Crystal, Symmetry, Case, Functional, Result
"Ru: the Ru(0001) surface with 2 Cl and 1 Cu added, and 1 Ru removed, structure bf00c2", -, -, our DFT code (PBEsol), energy change from the start -0.24 eV
trigonal GaAl3As4, P3m1, (10-10) surface, "HSE06, with the vacuum from r2SCAN+rVV10", "ionisation energy calculated with HSE06 5.56 eV; EA (HSE06, most stable surface) 3.49 eV"
tetragonal LaIr4B4, P42/n, -, DFT (r2SCAN), density 13.39 g/cm³; energy of cohesion 6.99 eV per atom; total DOS at the Fermi energy 0.25 per eV per atom
brucite (Mg(OH)2), -, (0001) surface, r2SCAN+rVV10, specific surface energy 0.30 J/m2
orthorhombic CdP2H6I2, Imma, -, r2SCAN+rVV10, average volume per atom 19.6 Å3/atom
rhombohedral ScAlCO, R-3m, -, DFT (r2SCAN), magnetic moment 0.00 Bohr magnetons per atom
trigonal Na3TaI2F6, P-3, (11-20) surface, r2SCAN+rVV10, specific surface energy 0.27 J/m2
sample of GaAs grown at 900 °C (anion share 0.77) with 10^20.3 Be and 10^18.2 Te dopant atoms per cubic centimeter, -, -, VASP (PBEsol), log10 of the p-type carrier density in 1/cm³ 20.30; log₁₀ solid solubility (cm⁻³) 20.84; μ − μ_sat -0.368 eV
hexagonal SrTaAsS, P63mc, -, DFT (r2SCAN), density 7.42 g/cm³; decomposition energy ΔE_d (compound minus competing phases) 415 meV per atom; energy of cohesion 5.03 eV per atom
tetragonal LaBi2, I4/mmm, (110) surface, r2SCAN+rVV10, vacuum work function 3.87 eV
tetragonal NaCu2Se2, I4/mmm, (001) surface, DFT (PBE), vacuum work function 3.23 eV
tetragonal Ra2BaZrO5, P4mm, -, DFT (r2SCAN), theoretical min. direct gap 3.18 eV